Simulation summary

Formula	Space group	Case	Method	Energy of substitution [eV]
Tl5Te3	No. 140	P_Te (10-fold site), substituted fraction x = 1/12	DFT (PBEsol)	1.73